Computed values

Compound & Symmetry & System & Method & Electron affinity (EA) [eV] \\
\hline
Ba₂SbSnP & P2₁/m, monoclinic & (010) facet, 9.2 Å thick film & r2SCAN & 2.52 \\
KNa₂VO₄ & - & thin (100)-oriented layer, thickness ≈ 14 Å, indices referred to the ordered cell, S substituted for the outermost O & PBEsol & 4.30 \\
BaAu₃Bi₃ & P6₃/m, hexagonal & (0001) facet, 7.2 Å thick film & HSE06 & 3.64 \\
Rb2LiCrBr6 & P-3m1 & (10-10) surface, 6.3 Å film & HISS & 3.30 \\